First-principles data

crystal; space group; case; method; density of electronic states g(E) within roughly 0.4 eV on either side of the Fermi level [states/eV per atom]
TiMo₂Al₂; P4/mbm; neutral B in an interstitial position, 30-atom cell; PBEsol; 0.524